Simulation summary

Ge$_2$SbGaTe$_5$ (space group P3m1, No. 156) (+1.5% biaxial strain in the (0001) plane) was studied in DFT (LDA) (remark: doubtful), where its D(E) averaged from about 0.2 eV below to about 0.2 eV above E$_F$ equals 0.251 states/eV per atom. Within PET-MAD-S 1.6 (machine-learned potential), PbGeBi$_2$ (space group R3m, No. 160) (remark: doubtful: it relaxed to a cell whose proportions differ from the given one's by over 8%; without LO-TO splitting) is found to have a top zone-centre optical mode of 146 1/cm.